First-principles data

CrMnIrGa (F-43m) by r2SCAN => mean net atomic charge of Cr from Bader analysis 0.67 e, mean net atomic charge of Mn from Bader analysis 0.63 e, mean net atomic charge of Ir from Bader analysis -1.58 e, mean net atomic charge of Ga from Bader analysis 0.28 e
Al8Ca3Sc (R3m, No. 160) by r2SCAN => mean net atomic charge of Ca from Bader analysis 1.26 e, mean net atomic charge of Sc from Bader analysis 1.38 e, mean net atomic charge of Al from Bader analysis -0.64 e
La6InGa2 (Immm) by r2SCAN => mean net atomic charge of La from Bader analysis 0.85 e, mean net atomic charge of In from Bader analysis -1.94 e, mean net atomic charge of Ga from Bader analysis -1.58 e
Ba3C3N3Rh (P63/m, No. 176) by r2SCAN => mean net atomic charge of Ba from Bader analysis 1.46 e, mean net atomic charge of Rh from Bader analysis -0.34 e, mean net atomic charge of C from Bader analysis 0.31 e, mean net atomic charge of N from Bader analysis -1.66 e